Within PBEsol, Ag2SeI4 (I4/m, no. 87) (lattice fixed to that of Ag2TeI4) is found to have a static relative permittivity of 12.1.
Y3LaSe8 (Cm, no. 8) was studied in r2SCAN, where its static relative permittivity equals 12.6.
Within PBEsol, Be2MgTe3 (Cc, no. 9) is found to have a static relative permittivity of 8.8.
Within r2SCAN, BaPBiO6 (P312) is found to have a static relative permittivity of 12.3.
AuRbS (Cmcm, no. 63) was studied in r2SCAN, where its static relative permittivity equals 8.4.
Within PBEsol, SrHOCl (P63mc, no. 186) is found to have a static relative permittivity of 6.9.
Within PBEsol, Ga3Pt2PdZr3Li3 (Imm2, no. 44) (remark: doubtful) is found to have a static relative permittivity of 25.6.
Within r2SCAN, Y3Tl3S3TeSe2 (Cm) is found to have a static relative permittivity of 22.9.
rock-salt SrO (Fm-3m) was studied in LDA, where its static relative permittivity equals 18.2. In the lab, it shows a static permittivity of 13.1 (rocksalt).
K4HClBr2 (P2/m, no. 10) was studied in r2SCAN, where its static relative permittivity equals 6.3.
ordered Sc0.5In0.5WN3 (Pm, no. 6) was studied in PBEsol, where its static relative permittivity equals 26.6.
Within r2SCAN, CuGaC4N4 (P-43m) (+0.75% uniaxial strain along [111]) is found to have a static relative permittivity of 3.3.
ilmenite-type ZnSiO3 (R-3) (at 5 GPa) was studied in r2SCAN+D3(BJ), where its static relative permittivity equals 11.3.
PSeCl (P3m1) was studied in LDA (remark: doubtful), where its static relative permittivity equals 51.7.
MgCs2H4 (I4/mmm, no. 139) (+2.4% equibiaxial strain in (100)) was studied in r2SCAN, where its static relative permittivity equals 10.5.
MgAl2SnAs4 (I-42m) was studied in PBEsol (remark: doubtful), where its static relative permittivity equals 13.1.
Within PBEsol, Ca3BAsO3 (P63/mmc, no. 194) is found to have a static relative permittivity of 14.3.
ReK2RbO4 (I-4, no. 82) was studied in PBEsol, where its static relative permittivity equals 8.3.
Within r2SCAN, ZrBaN2 (P4/nmm, no. 129) is found to have a static relative permittivity of 30.2.
LaSr2LiSe4 (P2/m, no. 10) was studied in PBEsol, where its static relative permittivity equals 24.7.
Within r2SCAN+D3(BJ)-ATM, AlLiK2H6 (Fm-3m, no. 225) (at a pressure of 4.5 GPa) is found to have a static relative permittivity of 7.1.
CaAsPN4 (Cc) was studied in PBEsol, where its static relative permittivity equals 12.7.
ordered MgAg2SiSe0.5S3.5 (Pm, no. 6) was studied in PBEsol, where its static relative permittivity equals 8.5.
Within r2SCAN, CaCs2Cl4 (I4/mmm, no. 139) is found to have a static relative permittivity of 7.6.
Within N12, Ga2CdS4 (P-42m, no. 111) is found to have a static relative permittivity of 8.9. Experimentally, Ga2CdS4 (I-4) has a static permittivity of 12.3 (in the basal plane, 300 K).
Within r2SCAN, GaCuMg2Se4 (I-42m, no. 121) (+2.4% axial strain along [110] at fixed cross-section) is found to have a static relative permittivity of 8.8.
Within r2SCAN, SnTlAgClF5 (P1, no. 1) is found to have a static relative permittivity of 7.9.
Within LDA, CsIBr6 (R-3m, no. 166) (remark: doubtful) is found to have a static relative permittivity of 16.3.
Within r2SCAN+D3(BJ), InLiSSe (I212121, no. 24) (ε_[100] = +3%, uniaxial) is found to have a static relative permittivity of 7.9.
ScLu2F9 (R-3, no. 148) was studied in PBEsol, where its static relative permittivity equals 15.5.
Within PBEsol, ordered Al0.5In1.5S2Se (Cm, no. 8) is found to have a static relative permittivity of 8.2.
Within PBEsol, Be2Si2N3Sb (C2, no. 5) is found to have a static relative permittivity of 12.0.